## A15 niobium-three-tin, La-on-Nb substitution (LaNb), 1 of 24 replaced
DFT-PBEsol results
substitution energy: 1.76 eV

## Sc2Ru3Ni (R-3m), Zr substituting for Sc, 1 in 8
MACE-MPA-0 (machine-learned potential) results
substitution energy: 0.02 eV